Calculated properties

| compound | space group | system | functional | remark | result | lab value |
|---|---|---|---|---|---|---|
| CsAg$_{3}$O$_{2}$ | P$\bar{3}$m1, #164 | - | PBE | - | mean electron mass 1.28 electron masses | - |
| B3 MgO | - | - | PBE | doubtful: it includes the strain energy of another functional's geometry | energy relative to the rocksalt structure 101.9 meV/atom | - |
| Cu$_{2}$PbZrTe$_{4}$ | Pm, #6 | - | PBEsol | - | energy of formation -0.37 eV per atom | - |
| LiCl | P6$_{3}$mc, #186 | uniaxial strain ε = +1.6% along [0001] | PBEsol | - | mean electronic relative permittivity 2.485 | unstrained LiCl (Fm-3m): electronic permittivity 2.78 |